DFT results

Ba4Zn2As2BiSb (Pm) by HSE06 -> mean distance from Sb to its 2 nearest neighbours 2.740 Å, mean distance from Bi to its 2 nearest neighbours 2.783 Å
RbNaCuSb (P2_1/m) by PBEsol -> mean distance from Sb to its 2 nearest neighbours 2.491 Å